DFT results

With DFT-r2SCAN, we obtain for ordered W<sub>0.5</sub>Mo<sub>0.5</sub>Si<sub>2</sub> (#12) a mean atoms-in-molecules (AIM) basin volume for W of 15.2 Å3, a mean atoms-in-molecules (AIM) basin volume for Mo of 14.3 Å3 and a mean atoms-in-molecules (AIM) basin volume for Si of 12.7 Å3.